Simulation summary

According to r2SCAN+rVV10, an isolated slab of 6 cation layers cleaved from bulk brookite TiO2 parallel to (001) (indices based on a 9.2 × 5.4 × 5.1 Å unit cell, Cl substituted for 1 O per 50 Å² on each face, 2 Cl per O removed) (remark: not checked against measurements) has an ECN of cation layer 1 from each surface, averaged over the two sides of 4.5, an ECN of cation layer 2 from each surface, averaged over the two sides of 5.6 and an ECN of cation layer 3 from each surface, averaged over the two sides of 5.8.
According to r2SCAN+rVV10, an unsupported 8-cation-layer (011) slab cleaved from ferroelectric o-ZrO2 (Pca21) (polar axis along c, under -3% biaxial strain, clean surfaces) (remark: not checked against measurements; it may have no barrier to the lower form; only metastable) has an effective coordination number (ECoN) of cation layer 1 from the positive polar face of 4.6, an effective coordination number (ECoN) of cation layer 2 from the positive polar face of 5.9, an effective coordination number (ECoN) of cation layer 3 from the positive polar face of 6.2, an effective coordination number (ECoN) of cation layer 4 from the positive polar face of 6.6, an effective coordination number (ECoN) of cation layer 5 from the positive polar face of 6.5 and an effective coordination number (ECoN) of cation layer 6 from the positive polar face of 6.7.
According to r2SCAN+rVV10, a freestanding (100)-oriented rutile GeO2 (P42/mnm) film 6 cation layers thick (3 adsorbed H2O per face in a 2×2 cell (51 Å²)) (remark: not checked against measurements) has an ECN of cation layer 1 from each surface, averaged over the two sides of 5.5, an ECN of cation layer 2 from each surface, averaged over the two sides of 6.0 and an ECN of cation layer 3 from each surface, averaged over the two sides of 6.0.
According to r2SCAN+rVV10, a β-Ga2O3(010) slab in vacuum (9 cation layers, bulk space group C2/m) (indexed with a = 12.2 Å, b = 3.0 Å, c = 5.8 Å, no adsorbates) (remark: not checked against measurements) has an ECN of cation layer 1 from each surface, averaged over the two sides of 4.3.
According to r2SCAN+rVV10, a substrate-free film of 6 cation layers cut parallel to (0001) from a wurtzite-type GaN crystal (P63mc) (2×2 surface unit cell, area 35 Å², 2 Cl⁻ added to the positively charged face and an equal number of H⁺ to the negatively charged face) (remark: not checked against measurements) has an effective coordination number (ECoN) of cation layer 1 from the positive polar face of 3.6, an effective coordination number (ECoN) of cation layer 2 from the positive polar face of 3.8, an effective coordination number (ECoN) of cation layer 3 from the positive polar face of 3.9, an effective coordination number (ECoN) of cation layer 4 from the positive polar face of 3.9, an effective coordination number (ECoN) of cation layer 5 from the positive polar face of 3.9 and an effective coordination number (ECoN) of cation layer 6 from the positive polar face of 3.8.